Formula; System; Theory; Remark; Result
amorphous phase of InGaZnO4 (3 K/ps quench); O atom (of those within 4 Å) whose 1s level changes most at interstitial H (charge -1); HSE06 ΔSCF on r2SCAN geometries; "not checked against measurements; a learned potential made the glass; without the cell's charged background, about 0.2 eV higher per unit of positive charge; most sites include a lasting rearrangement of the glass; most sites probably have a lower form"; "O 1s ⟨ΔE_b⟩ over the 3 sites with bonds to 1 In, 1 Ga and 1 Zn (zero at the mean O binding energy of the film without defects) -0.43 eV; O 1s ⟨ΔE_b⟩ over the 3 sites with bonds to 1 In, 1 Ga and 2 Zn (zero at the mean O binding energy of the film without defects) -0.04 eV"
SiO2 on Si(001) (model 3); "O atom (bonded to 2 Si at 1.63 to 1.65 Å with an angle of 133°; 3.0 Å from the defect's centre; 1.4 Å into the amorphous SiO2 from the interface) at a Si dangling bond (backed by three Si, a centre of the Pb family) with P in place of the Si (charge 0; 0.8 Å into the Si from the interface) in a stack"; PBEsol ΔSCF on HSE06 geometries; "atoms' shifts narrowly missed their lab check; one small model of the interface"; "O 1s binding energy shift with respect to the same atom without the defect 0.04 eV; O 1s ΔBE, initial-state part (with defect minus without, same atom) 0.04 eV; screening part of the defect-induced O 1s core-level shift (same atom, with vs. without the defect) 0.00 eV"
bare α-Al2O3(0001); O atom (bonded to H and C) of intact adsorbed acetic acid, coverage 0.73 per nm²; HSE06 ΔSCF on r2SCAN+rVV10 geometries; "not checked against measurements; at best metastable, as a reacted form is lower; less sure, as electrons probably drifted into a level that the hole pulls down"; O 1s binding energy shift relative to O bonded to H and C in gas-phase AcOH 0.94 eV
cassiterite (SnO2); O-site vacancy (VO), charge 0, atom: O with 3 Sn at 2.07 to 2.08 Å, 2.9 Å from the defect; HSE06 ΔSCF on r2SCAN geometries; such values missed their lab check; O 1s core-level shift relative to the perfect crystal -0.05 eV
HfO2 on Si(001) with a nitrided SiO2 interfacial layer; "O atom (bonded to 2 Si at 1.66 to 1.87 Å with an angle of 118°; 2.8 Å from the defect's centre; 1.3 Å into the amorphous SiO2 from the Si/SiO2 interface at the channel's upper face) at a Si dangling bond (backed by three Si) (charge -1; 0.5 Å into the Si from the Si/SiO2 interface at the channel's upper face) in a stack"; HSE06 ΔSCF; "atoms' shifts narrowly missed their lab check; one small model of the interface"; O 1s binding energy shift with respect to the same atom without the defect -1.91 eV
hydroxylated (-111) face of monoclinic-phase HfO2 bearing 2.3 terminal and 2.3 bridging OH groups per square nanometer; "O atom (in CHO2; bonded to C, and to Hf of the surface; one of 2 alike) of reacted HCOOH (split into CHO2 (on Hf) and H (on O)), adsorbate coverage of 0.76 per nm²"; PBEsol ΔSCF on r2SCAN+rVV10 geometries; "not checked against measurements; other products may be lower"; O 1s core-level shift with respect to C-bound O in gaseous HCOOH -1.46 eV
p(2×2) asymmetric-dimer reconstruction of clean Si(100); "O atom (in C4H10AlO; bonded to C and Al, and to Si of the surface) of reacted AlMe2(OiPr) (split into C4H10AlO (on Si) and CH3 (on Si)), adsorbate coverage of 0.85 per nm²"; r2SCAN ΔSCF on r2SCAN+rVV10 geometries; "not checked against measurements; other products may be lower"; "O 1s core-level shift with respect to O bound to C and Al in gaseous dimethylaluminum isopropoxide 1.39 eV; initial-state part of the O 1s shift (relative to O bonded to C and Al in gaseous AlMe2(OiPr)) 3.56 eV; final-state (screening) part of the O 1s shift (relative to O bonded to C and Al in gaseous AlMe2(OiPr)) -2.17 eV"
amorphous oxide with a metal composition of In:Ga:Zn = 3:1:1; "O atom (neighbours Ga at 1.88 Å (which has 4 O), In at 2.13 Å (5 O), In at 2.20 Å (5 O), In at 2.59 Å (4 O); 2.74 Å from the defect) at an O vacancy (charge 0; the missing O was bonded to 2 In and 1 Zn; nearest metals In at 2.0 Å, Zn at 2.1 Å, In at 2.6 Å, In at 2.7 Å and Ga at 3.4 Å)"; LAK ΔSCF on r2SCAN geometries; "not checked against measurements; a learned potential made the glass; it may ionize in a larger cell"; core-electron binding energy shift ΔCEBE of O 1s from the O mean in the defect-free film 0.82 eV
amorphous oxide with a metal composition of In:Ga:Zn = 1:1:4; "O atom (of a hydroxyl; neighbours Ga at 1.88 Å (which has 4 O), Zn at 2.05 Å (5 O), Zn at 2.24 Å (5 O); H at 1.010 Å; 1.01 Å from the defect) at interstitial H (charge +1; as a hydroxyl; nearest metals Zn at 2.3 Å, Ga at 2.4 Å, Ga at 2.7 Å, Zn at 2.8 Å and Zn at 3.2 Å)"; HSE06 ΔSCF on r2SCAN geometries; "a learned potential made the glass; includes a lasting rearrangement of the glass; without the cell's charged background, about 0.2 eV higher per unit of positive charge"; core-electron binding energy shift ΔCEBE of O 1s from the O mean in the defect-free film 1.58 eV
Al2O3/In0.5Ga0.5As(110) interface; "O atom (bonded to 3 Al at 1.72 to 1.89 Å; 1.2 Å into the amorphous Al2O3 from the interface) in a stack"; r2SCAN ΔSCF on HSE06 geometries; "atoms' shifts narrowly missed their lab check; one small model of the interface; the alloy is an ordered stand-in"; O 1s XPS peak shift towards higher binding energy from the average position inside the amorphous Al2O3 -0.58 eV
dried amorphous SiO2 surface with strained, exposed Si and a free OH density of 1.4 nm⁻²; O atom (bonded to C, and to Si of the surface) of intact adsorbed benzaldehyde, adsorbate coverage of 0.69 per nm²; r2SCAN ΔSCF on r2SCAN+rVV10 geometries; "not checked against measurements; one small patch, and a learned potential made the glass; the surface is metastable, as it has a lower form; at best metastable, as a reacted form is lower"; "core-level O 1s binding-energy shift (relative to O bonded to C in gaseous benzaldehyde) 1.95 eV; initial-state part of the O 1s shift (relative to O bonded to C in gaseous benzaldehyde) 2.79 eV; final-state (screening) part of the O 1s shift (relative to O bonded to C in gaseous benzaldehyde) -0.84 eV"
m-HfO2(001) on a-SiO2; "O atom (bonded to 4 Hf at 2.09 to 2.44 Å; 2.7 Å from the defect's centre; 2.5 Å into the monoclinic HfO2 from the interface) at an O vacancy (charge -2; 1.8 Å into the monoclinic HfO2 from the interface) in a stack"; r2SCAN ΔSCF on HSE06 geometries; "atoms' shifts narrowly missed their lab check; one small model of the interface"; ΔBE of O 1s (reference: mean line inside monoclinic HfO2, defect absent) -0.58 eV